Computed values

With r2SCAN molecular dynamics, we obtain for the recoil ejection of Ga from the surface of clean (110) surface of In0.5Ga0.5As (Ga sitting 0.84 Å below the top atom, 3-fold coordinated to substrate As, kicked straight out along the normal, lateral cell area 1.46 nm², 0 K) (remark: not checked against measurements) an estimated asymptotic outward kinetic energy of Ga for an initial recoil energy of 6.373 eV of 0.00 eV, an estimated asymptotic outward kinetic energy of Ga for an initial recoil energy of 6.724 eV of 0.38 eV and an estimated asymptotic outward kinetic energy of Ga for an initial recoil energy of 8.49 eV of 2.19 eV.